Computed values

Calculations on orthorhombic YGe2VTe6 in Fdd2 with r2SCAN yield a cell volume per atom of 33 A^3/atom.
Calculations on rhombohedral Y2Sc2O4(OH)2Se in R-3m with G0W0 with spin-orbit coupling yield a calculated energy gap of 3.1 eV.
With r2SCAN, we obtain for tetragonal ZrGa2Ge in I-4m2 a ρ of 7.30 g/cm³, a decomposition energy (negative if stable) of 77 meV per atom, a crystal binding energy relative to isolated atoms of 4.24 eV atom⁻¹ and a density of states at the Fermi energy of 0.20 per eV per atom.
With r2SCAN, we obtain for the (010) surface of CuInZrS3 in Cmcm a surface energy of 0.2 J m⁻².
Calculations on trigonal CaPb2CdTe2O12 in P-3 with r²SCAN+rVV10 yield a cell volume per atom of 13 A^3/atom.
Calculations on La12OCl34 in Pm with r2SCAN yield a cell volume per atom of 27 A^3/atom.
Calculations on triclinic NaAlSiTeSe2S in P1 with r²SCAN+rVV10 yield a decomposition energy (negative if stable) of 24 meV per atom.
Calculations on tetragonal CaCoPt4AuSn in P4/mmm with r2SCAN yield a formation energy from the elements of -0.4 eV atom⁻¹.